Calculated properties

According to hybrid DFT (HSE06), NiCoBaP2 [I-4m2] has a density of states within about 0.2 eV of the Fermi energy of 0.560 states/eV per atom.
At the DFT (PBEsol) level, a substitutional Er impurity at the Ce site in Ni4MnCe [F-43m] (1 of 4 replaced) shows a substitution energy E_sub of 0.02 eV.
According to DFT-LDA, AuCu2In4 [C2/m] has a ΔE_f of -0.03 eV/atom.
At the DFT (PBEsol) level, a (10-11)-oriented Ga2InAu4 surface [R-3m] (t_film = 7.3 Å) shows a density of states within about 0.2 eV of the Fermi energy of 0.397 states/eV per atom.
According to LDA (VWN), a (110)-oriented PtV surface [P4/mmm] (t_film = 5.7 Å) (remark: doubtful: it includes the strain energy of another functional's geometry) has a specific surface energy of 3.11 J m-2.
At the hybrid DFT (HSE06) level, a substitutional Sn impurity at the As site in Al2In2P3As [Cm] (1 of 4 replaced) (remark: doubtful: the moment doesn't fit the electron count, so bands are partly filled on this k-mesh) shows a calculated largest spacing between adjacent energy levels near the Fermi level of 0.628 eV, a calculated highest occupied to lowest unoccupied eigenvalue gap of 0.000 eV, a total spin magnetic moment of the cell of 0.500 μ_B and a largest single-site spin moment (m_max) of 0.083 μ_B.
At the DFT-LDA level, a substitutional Br impurity at the Se site (3-fold site) in AgSe3I [Pmna] (1 of 24 replaced) shows a total spin magnetic moment of the cell of 1 μ_B and a largest single-site spin moment (m_max) of 0.543 μ_B.
According to DFT (r2SCAN), Nb2Ta2C3 [R-3m] has a density of states within about 0.2 eV of the Fermi energy of 0.292 states/eV per atom.
At the r²SCAN-L level, a substitutional Ni impurity at the Pt site (site 4 of 7) in Cu5Pt7 [P4mm] (doped with 14.3% nickel) shows a density of states within about 0.4 eV of the Fermi energy of 0.938 states/eV per atom, a spin polarization near the Fermi level of -12.62 %, a total spin magnetic moment of the cell of 1.358 μ_B and a largest single-site spin moment (m_max) of 0.708 μ_B.
According to PBEsol+SOC, a substitutional Zn impurity at the W site in W2Ba3O9 [R-3c] (1 of 4 replaced) has a total spin magnetic moment of the cell of 3.996 μ_B, a largest single-site spin moment (m_max) of 0.589 μ_B and a max. abs. orbital moment on a single atom of 0.011 μ_B.
At the EAM (force field) level, Ni3Pt2Co2 [I4/mmm] shows a cell volume per atom of 12.1 A^3/atom.
At the hybrid DFT (HSE06) level, the neutral Cu vacancy in CuSrF4 [I4/mcm] (24-atom supercell, elemental reference states) (remark: doubtful: it includes the strain energy of another functional's geometry) shows a formation energy E_f of 6.78 eV.
According to hybrid DFT (HSE06), a substitutional In impurity at the Al site (next to 1 As and 3 P) in Al3B2P4As [Cm] (1 of 21 replaced) (remark: doubtful: the cell isn't fully relaxed) has a substitution energy E_sub of 1.15 eV.
According to r²SCAN+rVV10, a substitutional Bi impurity at the Se site (next to 4 Cu) in Cu4TeSe5 [Pmmn] (1 of 20 replaced) has a density of states within about 0.4 eV of the Fermi energy of 0.542 states/eV per atom.
According to MACE-MPA-0+D3(BJ) (machine-learned potential), CaSr4O5 [I4/m] has a lowest Γ-point phonon frequency excluding acoustic modes (imaginary reported as negative) of 129.4 cm^-1.
At the DFT (PBEsol) level, a neutral Fe vacancy in DyFe4Cu3O12 [Im-3] (40-atom cell) shows an average outward relaxation of the first-neighbor shell around the defect of 0.107 Å and a maximum displacement of a host atom from its unrelaxed position of 0.204 Å.
At the DFT (PBEsol) level, a substitutional Sb impurity at the Te site (site 1 of 2) in Pb8Se5Te3 [C2/m] (1 of 9 replaced) shows a substitution energy E_sub of 1.41 eV.
At the MACE-MPA-0+D3(BJ) (machine-learned potential) level, a substitutional Sn impurity at the Ga site (site 1 of 3) in Ga5InP4As2 [C222] (1 of 10 replaced) shows a substitution energy E_sub of 0.83 eV.
At the PET-MAD-S 1.6 (machine-learned potential) level, a neutral Sn antisite on the Si site (site 3 of 13) in Sn3Si13 [Cm] (48-site supercell, μ_Sn at the Sn-rich limit) shows a formation energy E_f of 0.28 eV.
At the hybrid DFT (HSE06) level, a substitutional vanadium impurity at the Mo site (site 3 of 3) in MoHfN2 [P312] (1 of 9 replaced) shows a density of states within about 0.4 eV of the Fermi energy of 0.248 states/eV per atom.
At the hybrid DFT (HSE06) level, a (010)-oriented Zn5NiSc6 surface [Cmmm] (t_film = 13.9 Å) shows a workfunction of 3.84 eV.
According to hybrid DFT (HSE06), W substituting for Mo in Ta6NbMo [Cmmm] (1 in 4) has a density of states within about 0.4 eV of the Fermi energy of 1.007 states/eV per atom.
At the DFT (r2SCAN) level, a (001)-oriented ZnCu6Au5 surface [Immm] (t_film = 11.8 Å) shows a workfunction of 4.79 eV.
According to MACE-MPA-0 (machine-learned potential), AgAu4Ni [P4/mmm] (remark: without LO-TO splitting) has a maximum zone-center phonon frequency (no LO-TO splitting) of 178 cm^-1.